First-principles data

DD-PBE0 on HSE06 geometries gives H at an interstitial site next to an Al vacancy in corundum (aluminum oxide) (charge -1, spin 1/2, about C1 symmetry, nucleus: Al with 6 O at 1.82 to 1.98 Å, 1.93 Å from the atom with the most spin) a quadrupole coupling constant CQ(²⁷Al) of 3.16 MHz and an integrated spin magnetization in the atom's Voronoi volume of -0.007 electrons.
DD-PBE0 on HSE06 geometries gives a N-on-Al antisite in wurtzite aluminum nitride (P6_3mc) (charge -2, spin 1, about Cs symmetry, nucleus: Al with 4 N at 1.81 to 1.96 Å, 2.41 Å from the atom with the most spin) a quadrupole coupling constant CQ(²⁷Al) of -10.6 MHz and an integrated spin magnetization in the atom's Voronoi volume of 0.016 electrons.